Simulation summary

At the HSE level, the (010) Ti2V3Si4 surface [#14] (9.6 Å thick) shows a theoretical band gap of 0.0 eV.
According to OFR2, Ti_Ir (site 1 of 2) in TaIr [#51] (sublattice concentration 1/12) has a density of states within about 0.4 eV of the Fermi level of 0.789 states/eV per atom.
According to GGA-PBEsol, BaCuCoF6 [#5] (remark: without LO-TO splitting) has a top optical phonon of 445 cm⁻¹.
At the HSE level, Ba3SiS3O2 [Cmm2] shows a mean distance from S to its nearest neighbour of 2.431 Å.
According to HSE, the (001) Ti2NbCo3 surface [#74] (5.9 Å thick) has a work function of 4.1 eV.
At the HSE level, Au_Pd (site 3 of 4) in HfPd9Zn2 [#123] (sublattice concentration 1/18) shows a substitution energy of -0.1 eV.
According to r2SCAN+SOC, the (001) AgIn4 surface [#87] (7.3 Å thick) (remark: doubtful: the cell's symmetry or starting geometry may have kept it from a lower structure) has a surface energy of 0.3 J/m².
According to HSE12s, the (010) surface of imiterite (Ag2HgS2) [P21/c] (7.9 Å film) (remark: doubtful: it includes the strain energy of another functional's geometry) has a surface energy of 0.4 J/m².
According to HSE, the (11-20) K4NaAt5 surface [#166] (5.0 Å thick) has an electron affinity of 2.0 eV.
At the r²SCAN level, V_Ca^× in CaB2S4 [#9] (cell size N_atoms = 42) shows a largest spin moment on one atom of 0.151 μB.
According to HSE, Si substituting for As in Al2PAs [Pca21] (1 in 8) has a theoretical widest gap near the Fermi level of 0.980 eV and a theoretical gap between filled and empty levels of 0.000 eV.
According to GGA-PBEsol, Zr6BiSb2O6 [#69] (remark: doubtful: it relaxed to a cell whose proportions differ from the given one's by over 8%) has an energy of formation of -2.3 eV per atom.
At the r²SCAN level, Sn_Ag^× (next to 4 Ag, 4 Au and 4 Sn) in Au3Ag4Sn2 [#12] (cell size N_atoms = 36) shows a density of states within about 0.4 eV of the Fermi level of 0.296 states/eV per atom.
At the GGA-PBEsol level, Y5Ga3Ge [#8] shows a volume of 24 Å³ per atom.
According to r²SCAN, Ba2Mg2AsPO [#63] has a mean electron mass of 0.24 electron masses.
At the HSE level, IrSbTe [#29] shows a volume of 22 Å³ per atom.
At the r²SCAN level, ZrTa5Mo6 [#71] shows a lattice constant a of 4.570 Å, a lattice constant b of 6.475 Å, a lattice constant c of 13.71 Å, a density of 12.87 g/cm³, a mean distance to the nearest neighbour of 2.771 Å and a shortest distance between two atoms of 2.754 Å.
According to HSE, the (100) BaAg2Ge2 surface [#139] (9.1 Å thick) has a density of states within about 0.2 eV of the Fermi level of 0.356 states/eV per atom.
According to r²SCAN, the (11-20) GdTlSe2 surface [#166] (4.1 Å thick) has a largest spin moment on one atom of 6.800 μB.
At the MS2 level, a (110)-oriented surface of laurite (ruthenium(IV) sulfide) (7.9 Å thick) shows an ionization potential of 4.9 eV.
According to r²SCAN, the (11-20) K2Hg2AsSb surface [#156] (9.3 Å thick) has a theoretical smallest direct gap of 1.117 eV.
According to GGA-PBEsol, the (10-10) Hf2Zr7 surface [#189] (14.9 Å thick) has a surface energy of 1.8 J/m².
According to PBEsol+DMFT, GdNiO3 (gadolinium nickelate) [#167] has a largest lasting moment of a d shell in the paramagnet of 0.569 μB and a largest instantaneous moment of a d shell of 1.349 μB.
At the r²SCAN level, N_O (4-fold site) in BaCaCuBiO5 [#99] (sublattice concentration 1/20) shows a density of states within about 0.4 eV of the Fermi level of 0.152 states/eV per atom and a spin polarisation near the Fermi level of -12.73 %.